Computed values

AM05 predicts that TaVPd₂ in P4mm has a magnetic moment of 0.00 μB per atom.
r²SCAN+rVV10 predicts that RhMn2NiSe8 in C2/m (remark: not the ground state) has a magnetic moment of 0.47 μB per atom.
DFT (LDA) gives CoNi₂Cu in P4/mmm a magnetic moment of 0.63 μB per atom.
DFT-HSE06 predicts that a (100) film of MnCo4Ni4 (about 11 Å thick (on the ordered crystal's own axes)) has a magnetic moment of 1.66 μB per atom.
DFT-r2SCAN predicts that the (0001) surface plane of Fe₆Ga in R3̄m (11.4 Å film) has a magnetic moment of 2.30 μB per atom.
DFT (LDA) gives a (001) film of Nb (about 14 Å thick, with Ti for the outermost Nb) a magnetic moment of 0.22 μB per atom.
DFT-r2SCAN predicts that the (010) surface plane of CrCoP in Pnma (5.2 Å film) has a magnetic moment of 1.08 μB per atom.
DFT (LDA) predicts that the (001) surface of rutile VO2 in P42/mnm (5.6 Å film) has a magnetic moment of 0.33 μB per atom.
DFT-r2SCAN predicts that the (110) surface plane of K₂VBr₆ in C2/m (11.7 Å film) has a magnetic moment of 0.11 μB per atom.
DFT-PBEsol gives the (001) surface plane of RuCoAl in Cmcm (6.4 Å film) a magnetic moment of 0.70 μB per atom.
optPBE-vdW gives the (100) surface plane of Mn₅Ge in Cmmm (7.4 Å film) (remark: doubtful) a magnetic moment of 0.87 μB per atom.
DFT (LDA) gives the (110) surface of MnCu2Al Heusler alloy in Fm-3m (4.1 Å film) a magnetic moment of 1.05 μB per atom.
DFT-r2SCAN gives EuSnF₇ in P2₁ a magnetic moment of 0.67 μB per atom.
DFT-r2SCAN gives a thin film exposing the (100) face of HfRhSi (about 13 Å thick, with Nb for the outermost Hf) a magnetic moment of 0.08 μB per atom.
rev-vdW-DF2+U predicts that a 2D sheet of UO₂Br in Cmcm (2 layers) has a magnetic moment of 0.25 μB per atom.
DFT-r2SCAN gives the (101̄0) surface plane of GdPt₂In in P6₃/mmc (3.9 Å film) a magnetic moment of 1.83 μB per atom.
DFT-r2SCAN gives cobalt(II) fluorosulfate (CoS₂O₆F₂) in P3̄ a magnetic moment of 0.27 μB per atom.
MS-B86bl predicts that the (100) surface plane of Nb₅Fe in Cmmm (9.1 Å film) has a magnetic moment of 0.14 μB per atom.
HSE12 gives samarium dihydride (SmH₂) in Fm3̄m a magnetic moment of 2.00 μB per atom.
DFT-HSE06 predicts that the (112̄0) surface plane of IrCo₃Ni₂ in P3m1 (3.8 Å film) (remark: doubtful: the run may have ended in a false, metastable or unconverged electronic or spin state) has a magnetic moment of 1.52 μB per atom.
PBEsol+SOC gives TaMnFe₂Co₄As₄ in Pm a magnetic moment of 0.77 μB per atom.
DFT-r2SCAN gives the (110) surface of TiIrCoSi in F-43m (8.3 Å film) (remark: not the ground state) a magnetic moment of 0.28 μB per atom.
DFT-r2SCAN gives the (110) surface plane of HfCrFeAl in F4̄3m (8.6 Å film) (remark: doubtful) a magnetic moment of 0.98 μB per atom.
DFT-PBEsol gives the (010) surface plane of PuCoC₂ in Amm2 (6.7 Å film) (remark: doubtful) a magnetic moment of 1.23 μB per atom.
r²SCAN+rVV10 predicts that the (100) surface of LiFeO3 in Pnna (9.5 Å film) (remark: not the ground state) has a magnetic moment of 0.60 μB per atom.
DFT (LDA) predicts that NiGaO₃ in R3̄ has a magnetic moment of 0.20 μB per atom.
r²SCAN-L gives PtFeO2 in R-3m a magnetic moment of 1.02 μB per atom.
DFT-r2SCAN predicts that the (100) surface of DyNi2Ge2 in I4/mmm (8.1 Å film) has a magnetic moment of 0.95 μB per atom.
OFR2 gives TiNiCo₆ in Fm3̄m (remark: doubtful) a magnetic moment of 1.06 μB per atom.
DFT-PBEsol predicts that the (110) surface plane of Hf₂MnRh in P4/mmm (4.5 Å film) has a magnetic moment of 0.47 μB per atom.
DFT-PBEsol predicts that CuPdCo₈Ni in Cm has a magnetic moment of 1.28 μB per atom.
DFT-HSE06 gives the (10-10) surface of TaMnGe in P-62m (16.7 Å film) (remark: doubtful: the result may owe much to the strain of another method's geometry) a magnetic moment of 0.98 μB per atom.